DFT results

Within vdW-DF2, the (110) surface of cubic Fr₂RbLuF₆ [#225] (13.6 Å film) is found to have an E_vac − E_CBM of 2.53 eV. Zirconium substituting for hafnium in orthorhombic Hf₂VRh₅ [#55] (1 in 8) was studied in DFT (r2SCAN), where its lattice parameter along the a axis equals 5.504 Å, its b-axis lattice constant equals 10.72 Å, its length of lattice vector c equals 4.134 Å, its ⟨d_NN⟩ (dopant site, 12-fold coordination) equals 2.827 Å and its per-atom volume change ΔV/V_0 equals 0.170 %. The (010) surface of LaYNiCu [Amm2] (5.6 Å film) was studied in hybrid DFT (HSE06), where its electron work function equals 3.33 eV. Within DFT (r2SCAN), a neutral sulfur interstitial in tetragonal AuCu₂GaS₄ [#121] (32-atom cell, from the pure elements) is found to have a formation energy of 1.31 eV. A thin (110)-oriented layer of Nb₈Pt (about 14 Å thick) was studied in DFT (r2SCAN), where its average DOS within approximately ±0.2 eV of the Fermi level equals 0.994 states/eV per atom. Within optPBE-vdW, the (101) surface of tetragonal ordered Hf₂Sn₀.₅Ge₀.₅ [#124] (6.3 Å film) is found to have an electron work function of 3.77 eV. Within DFT (r2SCAN), the (100) surface of monoclinic Hf₂Zr₂VN₅ [#12] (13.7 Å film) is found to have a surface energy σ of 2.85 J/m2. Within GAM, a neutral missing copper atom (next to 2 Cu and 8 Zn) in triclinic MgCu₃Zn₉ [#2] (26-atom cell, from the pure elements) (remark: doubtful: it includes the strain energy of another functional's geometry) is found to have a formation energy of 0.77 eV. A thin (110)-oriented layer of FrTlCl₃ (about 8 Å thick, with F for the outermost Cl) was studied in DFT-PBEsol, where its mean distance to the closest neighbouring atom equals 2.602 Å, its out-of-plane distance between the outermost atoms equals 5.154 Å and its distance from a substituted site to the nearest host atom in the film equals 2.157 Å. Within hybrid DFT (HSE06), PtTa2Te6 [C2/m] (remark: doubtful: it includes the strain energy of another functional's geometry) is found to have a heat of formation of -0.46 eV atom⁻¹. The (11-20) surface of trigonal WCuAl [#151] (8.8 Å film) was studied in HISS, where its calculated E_g equals 0.00 eV. A neutral Co-on-N antisite in Y2CoNiB2N2 [P-4m2] (32-atom cell) was studied in DFT (r2SCAN), where its average DOS within approximately ±0.4 eV of the Fermi level equals 0.332 states/eV per atom. Within vdW-DF-cx, a two-dimensional crystal of Bi₃InSb₂Te₉ is found to have a calculated largest energy gap near the Fermi level of 0.627 eV and a calculated ε(lowest unoccupied) − ε(highest occupied) of 0.627 eV. A neutral silver interstitial in orthorhombic Ag₄Zn₂Al [#65] (28-atom cell, from the pure elements) was studied in DFT (r2SCAN) (remark: doubtful: it includes the strain energy of another functional's geometry), where its formation energy equals -0.13 eV. Hafnium substituting for barium in tetragonal BaLaTi₂O₆ [#123] (1 in 4) was studied in r2SCAN+SOC (remark: doubtful: it includes the strain energy of another functional's geometry), where its ΔE_sub equals 5.10 eV. Within PBE0, monoclinic Sn₂PbGeSeTe₃ [#6] (remark: doubtful: it includes the strain energy of another functional's geometry) is found to have an E_mix (ref. Sn₂Ge₂SeTe₃ and Sn₂Pb₂SeTe₃, both R3m) of -1.722 meV per atom. Within DFT-PBEsol, orthorhombic Ca₆CuPd₂Au₃ [#65] is found to have a B_0 of 56 GPa. monoclinic ordered Fe₅Co₆Al₀.₅In₀.₅ [#12] was studied in PBEsol+DMFT, where its calculated E_g equals 0.00 eV. Within PET-OMat-S (machine-learned potential), orthorhombic Zr₅GaCdIn [#46] is found to have a volume per atom of 21.8 Å^3/atom. Experiment gives undoped SiO2 (phase not stated) a band gap of 9.0 eV (300 K). Lithium substituting for silicon (site 1 of 2) in orthorhombic SiO₂ [#19] (1 in 8) was studied in GW (G0W0 from r2SCAN), where its calculated largest energy gap near the Fermi level equals 3.738 eV and its calculated ε(lowest unoccupied) − ε(highest occupied) equals 2.194 eV. Within MS-B86bl, calcium substituting for magnesium in tetragonal MgNiIn₅ [#123] (1 in 4) (remark: doubtful: it includes the strain energy of another functional's geometry) is found to have a ΔE_sub of -1.27 eV. rhombohedral Hf₄C₃ [#166] was studied in MACE-MPA-0 (machine-learned potential), where its volume per atom equals 14.3 Å^3/atom. Cd substituting for Y in BaYF5 [C2/c] (1 in 4) was studied in DFT (r2SCAN), where its ΔE_sub equals 11.16 eV. Germanium substituting for carbon (site 1 of 2) in orthorhombic NaLaC₂O₆ [#26] (1 in 8) was studied in DD-r2SCANH, where its calculated largest energy gap near the Fermi level equals 8.116 eV and its calculated ε(lowest unoccupied) − ε(highest occupied) equals 8.116 eV.